DFT results

DFT (LDA) predicts that Ca3CdS4 (Pmmm) has an onset of strong absorption (10 per μm) of 2.964 eV, a reflectance at 589 nm of 23.83 %, a refractive index at 589 nm of 2.903, an extinction coefficient at 589 nm of 0.108, a refractive index at 193 nm of 2.009 and an extinction coefficient at 193 nm of 1.924. DFT-HSE06 gives MnAlSi (Pnma) a formation energy of 0.1 eV/atom.